Calculated properties

Crystal	Symmetry	Case	Theory	Remark	Result
SnPtGe	F-43m	-	rSCAN	-	density of states within about 0.4 eV of the Fermi level 0.373 states/eV per atom
MnAu8Cu2 (001)	C2/m	12.1 Å thin film	GGA-PBEsol	doubtful: the result may have an error that comes from the set-up or the analysis	largest spin moment on one atom 4.031 μB
HfZrGe2	R-3m	neutral antisite Hf on the Zr sublattice, 28-site supercell, all Δμ = 0 relative to the elemental phases	HSE	doubtful: it includes the strain energy of another functional's geometry	formation energy 0.35 eV
ScPdSi	-	(11-20)-oriented slab, ~11 Å thick, indexed on the ordered crystal's axes, outermost Pd replaced by Ni	HSE	-	work function 4.17 eV
Ni2Sn3	P63/mmc	(0001) surface, 18.5 Å film	r²SCAN	-	mean distance to the nearest neighbour 2.573 Å; distance between the film's outermost nuclei 16.68 Å; shortest distance between two atoms 2.484 Å
Fe5CoNi4 (101)	P4/m	8.9 Å thin film	r²SCAN	-	magnetic moment 1.96 μB/atom
ZrPbO4	I41md	(110) surface, 7.4 Å film	GGA-PBEsol	-	ionization potential 7.58 eV
Y3Cu2Al	P4/mmm	neutral Al vacancy, 24-atom cell	HISS	-	density of states within about 0.4 eV of the Fermi level 0.548 states/eV per atom
CaLu2O4	Fd-3m	neutral O monovacancy, calculated in a cell of 28 atoms	B3PW91	-	calculated widest gap near the Fermi level 3.034 eV; calculated gap between filled and empty levels 2.687 eV
Mg2GeSiO6 (010)	P2_1/c	7.6 Å thin film	HSE	-	electron affinity 2.99 eV
LaY6LuSi8	Cm	-	r²SCAN	-	calculated band gap 0.00 eV
Co2PtNi3Al6	P2/m	-	HSE	-	magnetic moment 0.23 μB/atom
TaMoS3Se	R3m	Br replacing Se, 1 out of 4	HSE06+D3(BJ)	doubtful: it includes the strain energy of another functional's geometry	substitution energy 0.41 eV
SrAuP (11-20)	P-6m2	10.6 Å thin film	MS1	doubtful: it includes the strain energy of another functional's geometry	surface energy 0.79 J/m2
MgZn3Se3Te (11-20)	P3m1	6.2 Å thin film	HISS	-	electron affinity 3.09 eV
LuAuSi	P-6m2	(11-20) surface, 6.4 Å film	BEEF-vdW	doubtful: it includes the strain energy of another functional's geometry	surface energy 1.26 J/m2
Ca2Rh3P	R-3m	Pd replacing Rh, 1 out of 12	r2SCAN+rVV10	-	density of states within about 0.4 eV of the Fermi level 0.437 states/eV per atom
Zr3IrGa5 (10-10)	P-62m	5.7 Å thin film	r²SCAN	-	work function 3.73 eV
triberyllium dinitride (10-10)	P6_3/mmc	7.4 Å thin film	SCAN+rVV10	doubtful: it includes the strain energy of another functional's geometry	surface energy 2.02 J/m2
ScBiSe	P4/nmm	neutral antisite Bi on the Se sublattice, 24-site supercell, all Δμ = 0 relative to the elemental phases	GGA-PBEsol	-	formation energy 2.03 eV
ZrSn3S4Se4	Cm	Al replacing Sn (next to 2 S and 4 Se), 1 out of 6	LDA	doubtful: it includes the strain energy of another functional's geometry	substitution energy -0.77 eV
Ba2Sr4Bi3O2	I4/mmm	-	r²SCAN	-	lattice constant a 5.114 Å; lattice constant c 27.73 Å; density 5.881 g/cm³; mean distance to the nearest neighbour 2.835 Å; shortest distance between two atoms 2.560 Å
ScHfN2 (11-20)	R-3m	9.5 Å thin film	r²SCAN	-	surface energy 3.15 J/m2
PdPt3Te8	R-3	-	GGA-PBEsol	doubtful: differences from other cells or methods may come from unequal k-meshes, smearings or other settings	elastic constant C44 34.05 GPa
MgCdTe2	Pmm2	Bi substituting for Te (site 6 of 6), 16.7% Bi	GGA-PBEsol	doubtful	net spin moment of the cell 0.318 μB; largest spin moment on one atom 0.116 μB
Cd4Zn3SeS6	C2	widely separated impurity pair	HISS	-	calculated widest gap near the Fermi level 2.695 eV; calculated gap between filled and empty levels 2.695 eV
Ta3W2Mo3	R-3m	neutral Ta monovacancy, calculated in a cell of 32 atoms	HISS	-	density of states within about 0.4 eV of the Fermi level 0.503 states/eV per atom
K2SCl6	C2/m	-	r2SCAN+D3(BJ)	doubtful: it includes the strain energy of another functional's geometry	formation energy -1.23 eV/atom
Sr3ScTi2O9	P-3m1	La replacing Sr (site 2 of 2), 1 out of 6	PET-OMat-S (machine-learned potential)	-	substitution energy -3.32 eV
BaPt2Zn2	I4/mmm	K substituting for Ba, 1 in 5	GGA-PBEsol	-	density of states within about 0.4 eV of the Fermi level 0.356 states/eV per atom
Cs2KIrF6	Fm-3m	-	r²SCAN	-	lattice constant a 9.100 Å
BiInS3 (001)	Pnma	19.5 Å thin film	HISS	-	electron affinity 4.06 eV